Calculated properties

La2Cu3Ga6 [#189], (10-10) surface plane, 19.7 Å film | HSE06 hybrid DFT | calculated bandgap 0.00 eV
LaIr4B4 [P42/n], (001) surface, 4.0 Å film | MS0 | calculated bandgap 0.00 eV
Ba4Mg4Pb3Ge [#107] | HSE06 hybrid DFT | calculated bandgap 0.00 eV
Cu6Hf2ZrAs6 [#162] | HSE06 hybrid DFT | calculated bandgap 0.00 eV
Rb2CdF4 [#139], (001) surface plane, 6.9 Å film | TASK (remark: doubtful: the result may have an error that comes from the set-up or the analysis) | calculated bandgap 5.68 eV
Rh2NiAl [#225], (110) surface plane, 8.3 Å film | HSE06 hybrid DFT | calculated bandgap 0.00 eV
CuPt-ordered InGaSb2, (11-20) surface plane, 4.5 Å film | GGA-PBEsol | calculated bandgap 1.00 eV [observed: bulk Ga0.5In0.5Sb (alloy, F-43m): band gap 0.43 eV]
HgZn4Te5 [I-4m2] | WC | calculated bandgap 0.72 eV